First-principles data

compound & space group & method & remark & CoSi2–PtSi2 mixing energy (Fm-3m endmembers as reference) [meV/atom] \\
\hline
Co3PtSi8 & Pm-3m & DFT-HSE06 & doubtful & -3.398 \\